DFT results

Calculations on cyclo[C(C(C)(CH3))CHCHC(CH2)CHCH]_ad → cyclo[C(C(C)(CH3))CHCC(CH2)CHCH]_ad + H_ad on the (0001) surface of Ru with harmonic transition-state theory on optB88-vdW//rev-vdW-DF2 (remark: the same calculation in rev-vdW-DF2 missed its lab check on barriers) yield a log10 of the forward rate constant in s⁻¹ (200 °C) of 4.2, a log10 of the forward rate constant in s⁻¹ (300 °C) of 5.8, a log10 of the forward rate constant in s⁻¹ (400 °C) of 6.9 and a log10 of the backward rate constant in s⁻¹ (300 °C, per site at unit coverages) of 8.2.